When a 2D sheet of CaClSTl is calculated with HSE06+BSE, the electron–hole binding energy of the lowest direct excitonic state is 1.282 eV and the EX (lowest bright state) is 2.738 eV.
When RbF (Cmcm) is calculated with HSE06+BSE, the electron–hole binding energy of the lowest direct excitonic state is 1.435 eV, the EX (lowest bright state) is 6.637 eV and the n at 589 nm including e–h interaction is 1.535. When RbF (Fm-3m) is measured, the exciton binding energy is 800 meV (Frenkel exciton) and the refractive index is 1.346 (at 10000 nm).
When rutile-type O2Zr (P42/mnm) is calculated with HSE06+BSE, the electron–hole binding energy of the lowest direct excitonic state is 0.487 eV and the n at 589 nm including e–h interaction is 2.196. When O2Zr (phase not stated) is measured, the refractive index is 2.2 (average index).
When scheelite-type GeO4Zr is calculated with HSE06+BSE, the electron–hole binding energy of the lowest direct excitonic state is 0.478 eV, the EX (lowest bright state) is 5.415 eV, the energy at which optical absorption first reaches 10 per micrometre is 5.306 eV, the R(589 nm) is 13.96 % and the index of refraction n for 589 nm light is 2.193.
We ran HSE06+BSE on tetragonal MoO4Sr and found that its electron–hole binding energy of the lowest direct excitonic state is 1.750 eV, its EX (lowest bright state) is 3.813 eV and its n at 589 nm including e–h interaction is 2.025. Experimentally, it has a refractive index of 1.94 (scheelite, single crystal).
When tetragonal BaMoO4 is calculated with HSE06+BSE, the electron–hole binding energy of the lowest direct excitonic state is 2.053 eV, the EX (lowest bright state) is 3.976 eV and the n at 589 nm including e–h interaction is 1.939.
We ran G0W0+BSE on rhombohedral NaO3Ta (R3c) and found that its electron–hole binding energy of the lowest direct excitonic state is 0.500 eV and its n at 589 nm including e–h interaction is 2.353.
We ran G0W0+BSE on LaTaO4 (Cmc21) (remark: doubtful) and found that its electron–hole binding energy of the lowest direct excitonic state is 0.431 eV and its n at 589 nm including e–h interaction is 2.215.
When beta-cristobalite O2Si (I-42d) is calculated with G0W0+BSE, the electron–hole binding energy of the lowest direct excitonic state is 1.395 eV and the n at 589 nm including e–h interaction is 1.493. When O2Si (quartz, P3121) is measured, the refractive index is 1.55 (rounded). When O2Si (α-quartz, P3121) is measured, the exciton binding energy is 0.6 eV (single crystal, approximate, absorption edge minus first exciton peak).
We ran G0W0+BSE on monoclinic GeNa4O6Si (Cm) (1/1 superlattice) and found that its electron–hole binding energy of the lowest direct excitonic state is 1.209 eV, its EX (lowest bright state) is 5.888 eV and its n at 589 nm including e–h interaction is 1.585.
When β-cristobalite-type GeO2 (I-42d) is calculated with G0W0+BSE, the electron–hole binding energy of the lowest direct excitonic state is 1.212 eV, the EX (lowest bright state) is 6.005 eV and the n at 589 nm including e–h interaction is 1.651. Measurements on GeO2 (amorphous) find a refractive index of 1.6 (glass).
When M-type LuTaO4 (C2/c) is calculated with HSE06+BSE (remark: doubtful), the electron–hole binding energy of the lowest direct excitonic state is 0.809 eV, the EX (lowest bright state) is 5.380 eV and the n at 589 nm including e–h interaction is 2.182.